Simulation summary

Q: What does r2SCAN+rVV10 give for tetragonal P42/nmc Hf0.5Zr0.5O2 with Ti substituting 12.5% of the cations (epitaxially strained to the (001) plane of the polar phase at -2% biaxial strain, in its own lowest-energy orientation, single Hf14Zr14Ti4O64 SQS) (remark: the tetragonal cell is distorted, and is tetragonal only on average)?
A: The crystal density is 7.823 g/cm3 and the effective polar phonon frequency ω_eff is 254 cm-1.

Task: estimate the RPBE ΔSCF on r2SCAN+rVV10 geometries result for a surface Pd atom (bonded to 9 Pd, and to W of the adsorbate; 0.1 Å below the adsorbate-free surface's top heavy atom) beside reacted W(CO)6 (split into C5O5W (on Pd) and CO (on Pd)) on bare Pd(111) (coverage 0.95 per nm²) (remark: its lab check passed, but had no case like this; other products may be lower).
Answer: Pd 3d5/2 core-level binding energy relative to E_F (calibrated against one experimental peak) 335.52 eV and ΔE_B(Pd 3d5/2) relative to the substrate line 0.43 eV

Task: estimate the r2SCAN+rVV10 result for an antiparallel bilayer of CdCl2 on SnSe2 with its upper layer shifted 1/6 of the cell's long diagonal from AbC CbA stacking (sites lettered from the bottom, anions upper-case, strained to a shared lattice, AbC AcB at 1/3) (remark: not checked against measurements).
Answer: relative energy ΔE (reference: AbC AcB stacking) 40.61 meV per unit cell, interlayer gap Δz between the interfacial atomic planes 3.516 angstrom and potential step ΔV (upper minus lower vacuum) 43.6 mV

Task: estimate the LAK on r2SCAN geometries result for an O atom (bonded to 2 In and 1 Zn; 3.13 Å from the defect) at an O vacancy with one H 4.2 Å away (charge -1; as H on metal; the missing O was bonded to 2 In and 1 Zn; the metals nearest to the vacant site are In at 1.6 Å, In at 1.8 Å, Zn at 2.2 Å, Zn at 2.6 Å and In at 3.4 Å) in low-density a-InGaZnO4 (ρ = 5.24 g/cm³) (remark: such values missed their lab check; a learned potential made the glass; metals trap two of the electrons, and in HSE06 such forms are almost never as stable as charge +1).
Answer: ¹⁷O quadrupole coupling C_Q (eQV_zz/h) 5.14 MHz

Task: estimate the r2SCAN+rVV10 result for the reaction P=O + H2 → P(H)-OH of one molecule with one P=O bond in phosphosilicate glass with one P to eight Si (modelled as Si32P4O74) (at one 1.45 Å bond picked as typical, with the attacked P bonded to O at 1.45, O at 1.57, O at 1.57 and O at 1.58 Å, and the double bond's O to 1 P, with the molecule beside it, before it reacts) (remark: the glass is a bond-switching model).
Answer: attacked-P Bader charge 3.76 e, Bader net atomic charge q(O) of the double-bond oxygen -1.47 e, Bader effective charge of the attacking H atom from the molecule 0.00 e and Bader charge of the transferred hydrogen 0.00 e

Q: What does r2SCAN+rVV10//rev-vdW-DF2 give for adsorbed RhO(hfac) on rhodium (100) (hfac: hexafluoroacetylacetonate) (remark: the same calculation in rev-vdW-DF2 missed its lab check)?
A: The ΔE_f (vs. Rh(s), H2O(g), CH4(g), HF(g), H2(g)) is 8.92 eV.

Task: estimate the PBEsol ΔSCF on r2SCAN+rVV10 geometries result for a surface O atom (bonded to 2 Hf, and to Mg of the adsorbate; 0.7 Å below the adsorbate-free surface's top heavy atom; one of 2 alike) beside the adsorbed product of the step O-H* + MgCp2 → O-Mg(C5H5)* + CpH on hydroxylated monoclinic HfO2(001) surface (7.6 bridging OH/nm²) (at a coverage of 0.95/nm²) (remark: its lab check passed, but had no case like this; the product may have lower forms).
Answer: BE(O 1s) relative to E_vac of the surface prior to adsorption (single-line experimental calibration) 534.91 eV and ΔE_B(O 1s) relative to the substrate line -0.49 eV

Q: What does r2SCAN+rVV10 give for the reaction Hf-O + H2 → Hf-H + H-O of one molecule with one Hf-O bond in HfAl2O5 glass (at one 2.09 Å bond picked for a low transition state, with the attacked Hf bonded to 6 O, and the leaving O to 2 Al and 1 Hf at angles of 99° and 111° to the bond, with the molecule beside it, before it reacts) (remark: a learned potential made the glass)?
A: The leaving-group distance d(Hf–O_lg) at the attacked Hf is 2.09 angstrom, the internuclear distance r between the target hafnium and the molecule's hydrogen atom that attacks it is 3.19 angstrom, the distance between the attacking H of the molecule and the transferred H is 0.75 angstrom and the distance between the leaving O and the transferred H is 1.87 angstrom.